Calculated properties

H interstitial near the o-HfO₂(100)/a-SiO₂ interface, 3.5 Å on the HfO₂ (orthorhombic) side of interface 1, bonded to 1 oxygen at charge +1 but to 3 hafnium at charge -1 | HISS (remark: one site in one model; shallow levels aren't counted) | q_stable at EF = E_VBM of orthorhombic HfO₂ 1 e | most stable charge state for EF at the conduction band minimum of orthorhombic HfO₂ -1 e